Computed values

[HSE] Na2S7 [Pbcn]: calculated smallest direct gap = 2.33 eV, crystal density = 1.81 g/cm3, decomposition energy ΔEd (compound minus competing phases) = 18 meV atom⁻¹